First-principles data

| compound | symmetry | method | remark | hole mass (harmonic mean over directions) [m_e] |
|---|---|---|---|---|
| triclinic C8H21NO4Te | P-1 | r2SCAN+D3(BJ) | doubtful | 3.710 |